Simulation summary

| compound | system | method | remark | result |
|---|---|---|---|---|
| CdS:Br (wurtzite, P63mc) with Br_S on 6.25% of the S sublattice, 1.2×10²¹ cm⁻³ | periodic array of neutral dopants, at the undoped r2SCAN+rVV10 lattice, no spin-orbit coupling | r2SCAN | the same calculation in HSE06 missed its lab check | Burstein–Moss shift ΔEBM (undoped host, rigid bands, same electron concentration) 1.576 eV; m*e,opt of the undoped host in the RBA at matched carrier density 0.508 m₀; unscreened Drude plasma frequency of the pure host with equivalent rigid-band electron doping 1.84 eV |
| InGaZnO4 (R3m) with Br on 1.56% of the O sites (7.7×10²⁰ cm⁻³) | crystal with Ga and Zn in separate layers, periodic array of neutral dopants, site beside 1 Ga and 3 Zn, at the undoped r2SCAN lattice, no spin-orbit coupling | LAK on r2SCAN geometries | the same calculation in HSE06 missed its lab check | Burstein–Moss shift ΔEBM (undoped host, rigid bands, same electron concentration) 0.979 eV; m*e,opt of the undoped host in the RBA at matched carrier density 0.394 m₀; unscreened Drude plasma frequency of the pure host with equivalent rigid-band electron doping 1.64 eV |
| InGaZnO4 (R3m) with Ta on 4% of the Ga sites (4.9×10²⁰ cm⁻³) | crystal with Ga and Zn in separate layers, periodic array of neutral dopants, at the undoped r2SCAN lattice, no spin-orbit coupling | TASK on r2SCAN geometries | the same calculation in HSE06 missed its lab check | Burstein–Moss shift ΔEBM (undoped host, rigid bands, same electron concentration) 1.058 eV; m*e,opt of the undoped host in the RBA at matched carrier density 0.424 m₀; unscreened Drude plasma frequency of the pure host with equivalent rigid-band electron doping 1.79 eV |
| Fd-3m Ge with [Zn_Ge] = 1.4×10²¹ cm⁻³ (3.12% of lattice sites) | periodic array of neutral dopants, at the undoped r2SCAN lattice, no spin-orbit coupling, conduction band edge taken at L | LAK on r2SCAN geometries | the same calculation in HSE06 missed its lab check | optical bandgap increase with EF lowered rigidly in the undoped host bands to give the same hole count 1.239 eV; Drude effective mass for an equal density of holes in the rigid bands of the undoped host 0.372 m₀; unscreened plasma energy Ep for an equal density of holes in the frozen band structure of the undoped crystal 3.18 eV |
| heavily doped CdTe (F-43m) with 3.12% substitution of Cd by Li ([Li] = 4.5×10²⁰ cm⁻³) | periodic array of neutral dopants, at the undoped r2SCAN+rVV10 lattice, no spin-orbit coupling | HSE06 on r2SCAN geometries | this method missed its lab check | optical bandgap increase with EF lowered rigidly in the undoped host bands to give the same hole count 0.262 eV; Drude effective mass for an equal density of holes in the rigid bands of the undoped host 0.593 m₀; unscreened plasma energy Ep for an equal density of holes in the frozen band structure of the undoped crystal 1.02 eV |
| P-doped ZnO (P63mc, 2.78% of Zn sites substituted, 1.2×10²¹ cm⁻³) | periodic array of neutral dopants, at the undoped r2SCAN lattice, site symmetry m, no spin-orbit coupling | LAK on r2SCAN geometries | the same calculation in HSE06 missed its lab check; another form is close in energy, and other methods may prefer it | Burstein–Moss shift ΔEBM (undoped host, rigid bands, same electron concentration) 1.319 eV; m*e,opt of the undoped host in the RBA at matched carrier density 0.469 m₀; unscreened Drude plasma frequency of the pure host with equivalent rigid-band electron doping 1.86 eV |
| F-43m GaSb with [S_Sb] = 1.1×10²¹ cm⁻³ (6.25% of Sb sites) | periodic array of neutral dopants, at the undoped r2SCAN+rVV10 lattice, no spin-orbit coupling | TASK on r2SCAN geometries | the same calculation in HSE06 missed its lab check; the sampled k-points may miss some valleys | blue shift of the absorption edge of the undoped host at the same electron concentration in jellium 0.744 eV; optical mass m_opt with the donors replaced by host atoms and jellium at the same free-electron count 0.202 m₀; unscreened plasma frequency of the undoped host with the same number of electrons in a jellium background 2.74 eV |
| GaAlAs2 (P-4m2) containing 1.4×10²¹ Si atoms/cm³ in place of 12.5% of the Al atoms | ordered alloy, periodic array of neutral dopants, at the undoped r2SCAN lattice, no spin-orbit coupling | r2SCAN | the same calculation in HSE06 missed its lab check; the sampled k-points may miss some valleys | blue shift of the absorption edge of the undoped host at the same electron concentration in jellium 0.495 eV; optical mass m_opt with the donors replaced by host atoms and jellium at the same free-electron count 0.365 m₀; unscreened plasma frequency of the undoped host with the same number of electrons in a jellium background 2.27 eV |
| heavily doped ZnSe (F-43m) with 3.12% substitution of Se by N ([N] = 6.9×10²⁰ cm⁻³) | periodic array of neutral dopants, at the undoped r2SCAN lattice, no spin-orbit coupling | LAK on r2SCAN geometries | the same calculation in HSE06 missed its lab check | blue shift of the absorption edge 0.085 eV; hole conductivity effective mass 0.757 m₀; unscreened plasma frequency 1.12 eV |
| heavily doped ZnSe (F-43m) with 1.56% substitution of Se by Cl ([Cl] = 3.4×10²⁰ cm⁻³) | periodic array of neutral dopants, at the undoped r2SCAN lattice, no spin-orbit coupling | r2SCAN | the same calculation in HSE06 missed its lab check | Burstein–Moss shift ΔEBM (undoped host, rigid bands, same electron concentration) 0.953 eV; m*e,opt of the undoped host in the RBA at matched carrier density 0.300 m₀; unscreened Drude plasma frequency of the pure host with equivalent rigid-band electron doping 1.26 eV |
| heavily doped ZnTe (F-43m) with 1.56% substitution of Te by Br ([Br] = 2.8×10²⁰ cm⁻³) | periodic array of neutral dopants, at the undoped r2SCAN+rVV10 lattice, no spin-orbit coupling | TASK on r2SCAN geometries | the same calculation in HSE06 missed its lab check; the sampled k-points may miss some valleys | blue shift of the absorption edge of the undoped host at the same electron concentration in jellium 0.426 eV; optical mass m_opt with the donors replaced by host atoms and jellium at the same free-electron count 0.250 m₀; unscreened plasma frequency of the undoped host with the same number of electrons in a jellium background 1.24 eV |
| indium-doped Zn2SnO4 (P4122) (In on 3.12% of Zn sites, 7.7 × 10²⁰ In atoms per cm³) | periodic array of neutral dopants, site beside 6 O, at the undoped r2SCAN lattice, site symmetry 2, no spin-orbit coupling | r2SCAN | the same calculation in HSE06 missed its lab check; another form is close in energy, and other methods may prefer it | Burstein–Moss shift ΔEBM (undoped host, rigid bands, same electron concentration) 0.963 eV; m*e,opt of the undoped host in the RBA at matched carrier density 0.399 m₀; unscreened Drude plasma frequency of the pure host with equivalent rigid-band electron doping 1.63 eV |